First-principles data

DFT-PBE run on TiGe2 [Immm] finished: enthalpy of formation = -0.3 eV atom⁻¹
PBE+D3(BJ) run on Zn2NCl [P3m1], +2% biaxial strain in the (0001) plane finished: atomic volume = 17 Å^3/atom
MACE-MPA-0 (machine-learned potential) run on In2AlAs2Sb [P3m1] finished: atomic volume = 29 Å^3/atom
PET-OMat-S (machine-learned potential) run on AuAgCd2 [Fm-3m] (remark: without LO-TO splitting) finished: highest phonon wavenumber at q = 0 (without LO–TO splitting) = 117 cm-1
HSEsol run on rock-salt VH [Fm-3m] finished: calculated bandgap = 0.0 eV
DFT-PBEsol run on Hf3Si3N8 [C2] finished: electron band mass = 0.63 m₀
DFT-PBEsol run on WTiO4 [Cmmm] finished: cell length a = 6.630 Å, unit cell dimension b = 6.860 Å, unit-cell edge length c = 2.840 Å, volumetric mass density = 7.602 g/cm³, mean nearest-neighbor separation = 1.971 Å, shortest center-to-vertex distance in the W coordination polyhedron = 1.958 Å
DFT-PBEsol run on platinum (Pt) finished: DOS within ~0.2 eV of EF = 1.778 states/eV per atom, average vF = 4.310 10⁵ m/s, Voigt–Reuss–Hill shear modulus = 67.68 GPa, polycrystalline Young's modulus (Hill) = 188.4 GPa, elastic tensor component C12 = 255.5 GPa, elastic tensor component C44 = 80.26 GPa [experimental value: shear modulus = 60.9 GPa (fcc, 298 K, annealed), Young's modulus = 170 GPa (fcc, 293 K), C12 = 250.7 GPa (cubic, single crystal), C44 = 76.5 GPa (single crystal, 300 K)]
DFT-PBE run on NbInBi [Cc] finished: volumetric mass density = 9.565 g/cm³, mean nearest-neighbor separation = 2.909 Å, cell length a = 5.833 Å, unit cell dimension b = 10.05 Å, unit-cell edge length c = 10.23 Å, cell angle beta (conventional cell) = 105.3 deg
DFT-PBEsol run on Al3CoN [R3m] (remark: doubtful: it includes the strain energy of another functional's geometry) finished: enthalpy of formation = -0.2 eV atom⁻¹
PBE+D3(BJ) run on NbSnS4 [C2/m], +0.8% biaxial strain in the (100) plane finished: distance from S to its farthest first-shell neighbor = 2.646 Å, lattice strain Δd/d0 of the (100) planes = -0.688 %
DFT-PBEsol run on CsCl-type cobalt aluminide finished: incompressibility = 194 GPa [experimental value: bulk modulus = 162 GPa (CsCl type)]